First-principles data

Q: What does DFT (r2SCAN) give for monoclinic KBiO2 in C2/c, monoclinic?
A: The mean electron mass is 0.67 electron masses.